DFT results

| Formula | Symmetry | Case | Functional | Remark | Result |
|---|---|---|---|---|---|
| ZnGaInO₄ | No. 10 | Ga–O defect pair (Ga_Zn–Oᵢ), no cation disorder, net spin moment per supercell 1 μB in charge state 0 and 0 μB in charge state -1 | HSE06 | one charge is never the lowest (negative U) | mass-weighted displacement ΔQ between the charge states (0/-1) 4.26 amu^½ Å; largest displacement of an atom between the charge states (0/-1) 0.34 Å |
| pristine (110) facet of Cu | - | ordered monolayer of the thiol C18H38S (R-SH → RS* + ½ H2, R = octadecyl), 5.58 molecules/nm², 1 per cell | optB88-vdW on rev-vdW-DF2 geometries | this kind of calculation missed its lab check; without the metal adatoms that real thiolates bind; such changes were mostly too negative; noisy by about 0.05 eV; a thicker slab binds a little more weakly | change in work function on coating -0.97 eV |
| amorphous InGaO_x (In/Ga = 1/1) | - | O atom (bonded to 2 In and 1 Ga; 2.30 Å from the defect) at an O vacancy holding one H (charge -1; as H on metal; the missing O was bonded to 1 In and 3 Ga; nearest metals In at 1.5 Å, Ga at 1.7 Å, Ga at 2.1 Å, Ga at 2.7 Å and Ga at 3.0 Å) | LAK on r²SCAN geometries | such values missed their lab check; a learned potential made the glass; metals trap two of the electrons, and in HSE06 such forms are almost never as stable as charge +1; includes a lasting rearrangement of the glass | quadrupole coupling C_Q of ¹⁷O 3.80 MHz |
| amorphous GaZnO_x (Ga/Zn = 2/1) | - | Ga atom (with a share of the trapped electrons; neighbours O at 1.85, 1.93 and 2.05 Å; nearest metal Zn at 2.54 Å; 1.77 Å from the defect) at an O vacancy holding one H (charge -1; as H on metal; the missing O was bonded to 2 Ga and 2 Zn; nearest metals Ga at 1.8 Å, Zn at 2.1 Å, Zn at 2.1 Å, Ga at 2.4 Å and Ga at 3.3 Å) | r2SCAN | not checked against measurements; a learned potential made the glass; metals trap two of the electrons; includes a lasting rearrangement of the glass; without the cell's charged background, about 0.2 eV higher per unit of positive charge; with the core hole its sign may differ | initial-state Ga 1s binding-energy shift (relative to its element's mean in the defect-free film) -0.17 eV; initial-state Ga 1s binding-energy shift (relative to the same atom without the defect) -0.19 eV |
| CoCl₂(ads) → CoCl(ads) + Cl(ads) on CoSi₂(111) (Si termination, Si precoverage 16.1 nm⁻²) | - | 1.12 nm² surface supercell | harmonic transition-state theory on rev-vdW-DF2 | this method missed its lab check on clean surfaces' barriers | log10 of the backward rate constant in s⁻¹ (300 °C, per site at unit coverages) 4.2; log10 of the reaction probability per collision from the gas (300 °C) 0.0 |
| wurtzite AlN | - | Re dopant on an Al site (Re_Al), μ_tot(q = 0) = 4 μB, μ_tot(q = -1) = 5 μB, q = 0 in a metastable atomic configuration | HSE06 | - | mass-weighted displacement ΔQ between the charge states (0/-1) 3.37 amu^½ Å; largest displacement of an atom between the charge states (0/-1) 0.26 Å |
| amorphous In-Zn oxide (In:Zn = 1:3) | - | O atom (bonded to 2 In and 2 Zn; 3.93 Å from the defect) at interstitial H (charge +1; as a hydroxyl; nearest metals Zn at 2.4 Å, Zn at 2.4 Å, Zn at 2.6 Å, In at 2.6 Å and In at 2.9 Å) | r2SCAN | such values missed their lab check; a learned potential made the glass | quadrupole coupling C_Q of ¹⁷O 2.28 MHz; field-gradient asymmetry η 0.10 |
| Ta₂C | No. 164 | Y diffusion via vacancies, Ta sublattice, paired with V_Ta, rich limits at the elemental references or the onset of spontaneous vacancy formation, other compounds not considered | optB86b-vdW on r²SCAN geometries | the same calculation in r2SCAN missed its lab check; diffusion in real samples may be far faster | activation energy of diffusion with equilibrium vacancies (Ta-rich) 8.38 eV; activation energy of diffusion with equilibrium vacancies (C-rich) 7.38 eV |
| bare Co(0001) | - | C atom (bonded to O and Ru, and to 3 Co of the surface; one of 2 alike) of intact adsorbed tricarbonyl(1,3-cyclohexadiene)ruthenium, coverage 1.19 per nm² | r²SCAN ΔSCF on r²SCAN+rVV10 geometries | not checked against measurements | core-level C 1s binding-energy shift (relative to C bonded to O and Ru in gaseous Ru(chd)(CO)3, after adding the adsorbate-free surface's work function) -2.79 eV; initial-state part of the C 1s shift (relative to C bonded to O and Ru in gaseous Ru(chd)(CO)3, after adding the adsorbate-free surface's work function) 0.44 eV; final-state (screening) part of the C 1s shift (relative to C bonded to O and Ru in gaseous Ru(chd)(CO)3, after adding the adsorbate-free surface's work function) -3.23 eV |
| H-terminated Si(100)-(2×1) (initially one H per dimer atom) with 1.7 H atoms per nm² replaced by Br | - | recoil ejection of SiBr from the surface, kick along the outward normal to the group SiBr as a whole, which has 3 Si-Si bonds to the surface and whose Si lies 2.08 Å below the highest atom, 1.18 nm² cell at 0 K, one trajectory after a recoil of 19.06 eV, the departing fragment being the kicked atoms with any ligands that hung on them, less any that have broken away | r²SCAN molecular dynamics | - | greatest force pulling the departing fragment back 4.59 eV/Å; rise of the departing fragment at the greatest force 1.21 Å |
| bare bixbyite Sc2O3(111) | - | ligand transfer O* + SOCl2 → O-SOCl* + Cl*, which hands Cl to a top Sc atom (originally bonded to 5 O), 1.67 nm² cell | ωB97M-V//r²SCAN+rVV10 | not checked against measurements | adsorption energy before reaction (negative if bound) -0.97 eV |
| Si₃N₄ on (001)-oriented Si | - | N atom (bonded to 1 H at 1.02 Å and 2 Si at 1.72 to 1.74 Å; bonded to the added H; 0.1 Å into the amorphous Si3N4 from the interface) at interstitial H (charge +1; 0.9 Å into the amorphous Si3N4 from the interface) in a stack | r²SCAN ΔSCF on HSE06 geometries | atoms' shifts narrowly missed their lab check; one small model of the interface; a bond of the stack has broken | core-level N 1s binding-energy shift (relative to the same atom without the defect) 0.69 eV |
| Al₂Cu | No. 140 | C16-type structure, tensile axis [110], uniaxial stress state | r2SCAN | the structure may change to another form before the highest stress; past the first instability in r2SCAN | transverse strain (along [001], at 15% tensile strain) -0.9 %; transverse strain (along [001], at 17.5% tensile strain) -0.7 %; transverse strain (along [001], at 20% tensile strain) -0.3 %; transverse strain (along [001], at 22.5% tensile strain) -0.4 %; transverse strain (along [001], at 25% tensile strain) -1.2 %; transverse strain (along [001], at 26.2% tensile strain) -1.4 % |
| amorphous HfO₂ capacitor with TaN(001) electrodes and 4.8 excess O atoms per nm² | - | added O atom (bonded to 1 Hf at 2.07 Å and 4 Ta at 2.16 to 2.64 Å; 0.9 Å outside the electrode's outer plane) at O on N's site (0.9 Å outside the electrode's outer plane) in a stack | LAK ΔSCF on r²SCAN geometries | atoms' shifts narrowly missed their lab check; one small model of the interface; the stack has a lower, rebuilt form; the oxide's binding energies are probably too high | core-level O 1s binding energy (from the Fermi level, calibrated to one measured line) 530.98 eV |
| NbI₅ on Si-terminated NbSi₂(101̄2) with 9.8 H atoms per nm² preadsorbed | - | 1.53 nm² surface supercell | rev-vdW-DF2 | the surface itself rearranges; the layer rearranges into a higher form than its reference, and a lower one may exist | shortest bond from adsorbate Nb to surface Si 2.56 Å; shortest bond from adsorbate Nb to surface Nb 3.48 Å; shortest bond from adsorbate I to surface Si 2.97 Å; shortest bond from adsorbate I to surface Nb 2.92 Å; longest Nb-I bond length within the adsorbate 3.02 Å |
| a free-standing (011) film of 8 cation layers cut from polar orthorhombic (Pca21) HfO2 | - | polar axis c, 1×2 cell, with 1 × (F⁻ added on the positive face and O replaced by F on the negative face) per 74 Å² cell | LDA on r²SCAN+rVV10 geometries | not checked against measurements; includes the effect of the field from its faces' net charge; the bare film is only metastable | energy change from the bare film (per pair of charges put on the faces, taking up HF and giving off H2O, negative if favorable) -4.427 eV |
| CHCHCHCHCHCH(ads) → CHCHCHCCHCH(ads) + H(ads) on the Rh(100) surface | - | - | optB88-vdW//rev-vdW-DF2 | the same calculation in rev-vdW-DF2 missed its lab check | activation barrier from the adsorbed reactant 0.61 eV |
| zinc-blende SiGe | F-43m | interstitial Mn, an ordered alloy, charge +1, spin 2, about C3v symmetry, nucleus: Mn with 4 Si at 2.40 to 2.52 Å and 6 Ge at 2.81 to 2.83 Å, part of the defect and with the most spin | r²SCAN on HSE06 geometries | - | net spin on the atom (in its Voronoi cell) 3.619 electrons |
| amorphous GaZnO_x (Ga/Zn = 1/1) | - | O atom (bonded to 2 Ga and 1 Zn; 3.65 Å from the defect) at interstitial H (charge -1; as H on metal; nearest metals Zn at 1.6 Å, Zn at 1.8 Å, Ga at 2.8 Å, Zn at 2.9 Å and Zn at 2.9 Å) | r2SCAN | not checked against measurements; a learned potential made the glass; usually not the lowest form at this charge; without the cell's charged background, about 0.2 eV higher per unit of positive charge; with the core hole its sign may differ | initial-state O 1s binding-energy shift (relative to its element's mean in the defect-free film) 0.02 eV; initial-state O 1s binding-energy shift (relative to the same atom without the defect) -0.01 eV |
| alpha-quartz SiO₂ | - | S–F defect pair (S_O–Fᵢ), charge 0, spin 1/2, about C1 symmetry, nucleus: O with 2 Si at 1.61 Å, 3.26 Å from the atom with the most spin | r²SCAN on HSE06 geometries | - | quadrupole coupling eQVzz/h of ¹⁷O -5.24 MHz; net spin on the atom (in its Voronoi cell) 0.009 electrons |
| pre-reactive complex for gas-phase ligand exchange between ReCl₅ and SiH(CH₃)₃ to form ReHCl₄ and SiCl(CH₃)₃ | - | S = 1 | ωB97X-V | - | total Hirshfeld charge on the first reactant's atoms -0.22 e; net spin population on the first reactant's atoms 2.00 |
| subsurface interstitial O under the Si-terminated hexagonal MoSi2(10-11) surface | - | the most weakly bound atom of an adsorbed layer of 5.6 O atoms/nm² (4 per cell), with the others left on the surface, most stable site up to 2.15 Å deep | rev-vdW-DF2 | this method missed its lab check on pure metals | energy relative to O on the surface 1.87 eV |
| clean aluminum (111) surface | - | reaction WF6 → WF5* + F* (dissociative adsorption), surface cell area 1.10 nm² | RPBE//r²SCAN+rVV10 | r2SCAN+rVV10 missed its lab check on barriers; a higher saddle may lie on the way; the saddle covers only a later part of the step | activation barrier (from the adsorbed state) 0.40 eV; transition-state energy (relative to the separated reactants) -0.01 eV; overall barrier (largest rise from any state to a later one) 0.40 eV |
| B4 ZnO | - | Os dopant on a Zn site (Os_Zn), charge +3, spin 1/2, about Cs symmetry, nucleus: O with 1 Os at 1.85 Å and 3 Zn at 2.12 to 2.19 Å, 1.85 Å from the atom with the most spin, mean of 2 alike | r²SCAN on HSE06 geometries | - | quadrupole coupling eQVzz/h of ¹⁷O 6.00 MHz; net spin on the atom (in its Voronoi cell) 0.025 electrons |
| AlCo | No. 221 | V_Al–He complex, He coordinated by 8 Co and 6 Al | r2SCAN | run without spin, though r2SCAN would give the crystal moments | vibrational energy ħω of He in the fixed host (lowest of three modes) 63 meV; vibrational energy ħω of He in the fixed host (middle of three modes) 63 meV; vibrational energy ħω of He in the fixed host (highest of three modes) 63 meV |
| the reaction ZrF2* → ZrF* + F* on Al-terminated D023-ZrAl3(110) | - | - | RPBE//rev-vdW-DF2 | this method puts whole depositions too far uphill | reaction energy (each species adsorbed separately) 0.12 eV |
| amorphous InZnO_x (In/Zn = 1/5) | - | O atom (bonded to 1 In and 3 Zn at 1.92 to 2.17 Å), defect-free quenched configuration #3 | LAK on r²SCAN geometries | such values missed their lab check; a learned potential made the glass | quadrupole coupling C_Q of ¹⁷O 2.51 MHz |
| 4H-SiC | P63mc | Si on C's site next to a vacancy of C, on the quasi-cubic site of C and the quasi-cubic site of C, net spin 0 μB at charge +2 and 1 μB at charge +1 | HISS | such values missed their lab check | relaxation energy (charge +2, from the geometry of charge +1) 0.64 eV; Huang Rhys factor (charge +2, from the geometry of charge +1) 16; effective phonon energy (charge +2, along the +2/+1 configuration coordinate) 36 meV; relaxation energy (charge +1, from the geometry of charge +2) 0.57 eV; Huang Rhys factor (charge +1, from the geometry of charge +2) 14; effective phonon energy (charge +1, along the +2/+1 configuration coordinate) 36 meV |
| one additional F atom incorporated in an amorphous Ti₄₂C₁₇N₄₁ matrix | - | not ZPE-corrected, mean across cells | PBEsol on rescaled r²SCAN geometries | not checked against measurements; a site's energy may be too low, if the glass itself settled; a cell of the glass isn't fully settled; the settled glass's own saddles weren't calculated, which makes the barrier unsure; a most stable site has a host atom moved to another place, and a lower one may have been missed; the glass itself settled at a site, which makes this unsure; for H in metallic glasses such barriers are mostly above the measured ones; a learned potential made the glass | activation energy of diffusion 2.74 eV |
| alpha-Al2O3 | R-3c | Mg on Al's site next to Mg on Al's site, charge -1, spin 1/2, about C1 symmetry, nucleus: O with 2 Al at 1.83 to 1.95 Å and 2 Mg at 2.02 to 2.29 Å, with the most spin | r²SCAN on HSE06 geometries | in a test radical the isotropic part was over 25% off the all-electron value | isotropic ¹⁷O hyperfine coupling a -77.0 MHz; axial ¹⁷O hyperfine coupling b (A∥ = a + 2b) -98.3 MHz |
| interstitial fluorine beneath the stepped Ir(211) surface | - | 1.4 × 10¹⁴ F atoms/cm², most stable position down to a depth of 2.15 Å | BEEF-vdW on rescaled rev-vdW-DF2 geometries | the same calculation in rev-vdW-DF2 missed its lab check on pure metals; a host atom moved far off its site; metastable, as a structure with a displaced host atom lies lower | absorption energy (F taken from gaseous HF minus ½ H2, negative if exothermic) 4.60 eV; energy relative to F on the surface 4.97 eV |
| interstitial N in the subsurface of Al/Ru-terminated RuAl(110) | - | least strongly bound atom of the N adlayer (5.3 nm⁻², 4 per cell), lowest-energy site at a depth of 2.15 to 4.3 Å, other adatoms remaining on the surface | rev-vdW-DF2 | - | height of N above the clean surface's top atoms -4.21 Å; distance from N to the nearest Al 1.83 Å; distance from N to the nearest Ru 2.11 Å; distance from N to the nearest other N of the layer 6.16 Å; Bader charge of N -1.64 e |